cadmium tin selenide CdSn₄Se₅ [I4/m]
functional: DFT-r2SCAN
bulk modulus: 48 GPa

sodium iridium telluride NaIrTe₂ [P-3m1]
functional: SG4
bulk modulus: 50 GPa

GeSSeSn [Cm]
functional: DFT-r2SCAN
remark: doubtful: it relaxed to a cell whose proportions differ from the given one's by over 8%
bulk modulus: 21 GPa

Gd3GaO6 [R3]
functional: DFT-PBEsol
bulk modulus: 142 GPa

lithium yttrium nickel silicide LiYNiSi [F-43m]
functional: DFT-PBEsol
bulk modulus: 105 GPa

Y-Cu-Sn compound YCu₂Sn [Fm-3m]
functional: PET-OMAD-S (machine-learned potential)
bulk modulus: 93 GPa

C₄SiTi₂W [P3m1]
functional: PET-OMat-S (machine-learned potential)
bulk modulus: 180 GPa

hafnium molybdenum carbide Hf₃MoC₄ [Pm-3m]
functional: DFT-r2SCAN
bulk modulus: 274 GPa

Sr-Ag-In compound Sr₂Ag₃In [Cm]
functional: PET-MAD-S 1.6 (machine-learned potential)
bulk modulus: 40 GPa

Ag-Au-Sn compound Ag₂Au₂Sn [Cm]
functional: MACE-MPA-0 (machine-learned potential)
bulk modulus: 83 GPa

Hf-Sc-Ru-Ga compound Hf₃Sc₃Ru₄Ga₂ [I4/mmm]
functional: DFT-HSE06
bulk modulus: 151 GPa

strontium zinc lead telluride Sr₂ZnPbTe₄ [P2/m]
functional: DFT-PBEsol
bulk modulus: 42 GPa

La-Pt-Zn compound LaPt₂Zn₂ [P4/mmm]
functional: DFT-PBEsol
bulk modulus: 124 GPa

Pd-Zn-Cu-Al compound Pd₄ZnCuAl₂ [Cmmm]
functional: HISS
bulk modulus: 164 GPa

Sc-Ag-Zn compound Sc₃Ag₂Zn₃ [P-62m]
functional: DFT-PBEsol
bulk modulus: 84 GPa

cadmium mercury zinc telluride CdHg₂ZnTe₄ [Amm2]
functional: DFT (LDA)
bulk modulus: 47 GPa